DFT results

a regular Si-Si bond near the interface of nitrided SiO2 on Si(001), 1.2 Å into the Si from interface 1, total charge 0, reaction: Si-Si + HCl → Si-Cl + H-Si by RPBE (remark: one path at one site in one model; not checked against measurements) -> EIS relative to neutral site + HCl(g) 0.28 eV, energy of the final state with respect to the neutral site plus free HCl 0.76 eV
Si adsorbed on free-standing single-layer 2H-MoSe2 by r²SCAN+rVV10 + spin-orbit coupling (remark: the same atoms are lower as another defect; such values missed their lab check) -> transition level ε(+/0) measured from the VBM 0.64 eV, transition level ε(+/0) measured down from the CBM 0.82 eV, Fermi-level position of the +1/0 charge-state transition, with the vacuum level as zero -4.84 eV, transition level ε(0/-) measured from the VBM 1.85 eV, transition level ε(0/-) measured down from the CBM -0.38 eV, Fermi-level position of the 0/-1 charge-state transition, with the vacuum level as zero -3.63 eV
reaction of the HF2⁻ anion with GeH(GeH3)2–SiH3 (model compound for SiGe) that cleaves the Ge–Si linkage in water, 3 additional explicit water molecules, 1 M etchant, direct pathway without an adduct, not the lowest path found by LC-ωPBE-D3(BJ)/SMD//B3LYP-D4 (remark: this method missed its lab check; ωB97M-V's barriers for Ge and SiGe are far above those from measured etch rates) -> free energy of activation ΔG_act (25 °C, max. rise from reactants or any prior minimum) 196.1 kJ/mol
the aqueous cleavage of the Si-F bond of Si(OH)F2-F by acid hydrolysis with H3O⁺, 3 further explicit waters, etchant at 1 mol/L, associative path by ωB97M-V/SMD//B3LYP-D4 (remark: this method missed its lab check; probably too high, as the hydronium must stay beside the bond) -> ΔE‡_elec(gas) contribution to ΔG‡ (25 °C) 111.9 kJ/mol, continuum solvation component of the Gibbs free energy barrier at 25 °C -101.8 kJ/mol, zero-point energy contribution to the Gibbs free energy of activation at 25 °C 8.4 kJ/mol, thermal enthalpy component of the free energy barrier at 25 °C -6.6 kJ/mol, −TΔS‡ at 25 °C 64.9 kJ/mol
one Cr atom on a free-standing octahedral (1T) HfSe2 monolayer missing one Se atom from its upper face by r²SCAN+rVV10 (remark: not checked against measurements; may not be converged; assumes that the spin changes freely) -> penetration barrier from above, relative to the landing site 1.37 eV, energy barrier for penetration through the sheet from below, measured from the landing site 0.72 eV
Pca2₁ ZrO2 with 6.25% La on cation sites, compensated by vacancies on 1.56% of O sites, (001) film, +3% biaxial strain, one Zr30La2O63 SQS by r²SCAN+rVV10 -> average Bader charge per La atom 2.15 e, average Bader charge per Zr atom 2.68 e, average Bader charge per O atom -1.35 e
gaseous Al(OH)3, name: trihydroxoaluminium by binary-encounter-Bethe (BEB) theory on Hartree-Fock orbitals with an ωB97M-V threshold (remark: not checked against measurements) -> Maxwellian electron-impact ionization rate coefficient at Te = 2 eV 7.1e-17 m³/s, Maxwellian electron-impact ionization rate coefficient at Te = 3 eV 8.1e-16 m³/s, Maxwellian electron-impact ionization rate coefficient at Te = 5 eV 6.8e-15 m³/s, Maxwellian electron-impact ionization rate coefficient at Te = 10 eV 4.3e-14 m³/s
zinc-blende SiGe [F-43m], C on Si's site next to interstitial H, an ordered alloy, charge 0, spin 1/2, about C3v symmetry, nucleus: Si with 4 Ge at 2.35 to 2.40 Å, 2.35 Å from the atom with the most spin, mean of 3 alike by PBEsol on HSE06 geometries -> integrated spin magnetization in the atom's Voronoi volume 0.024 electrons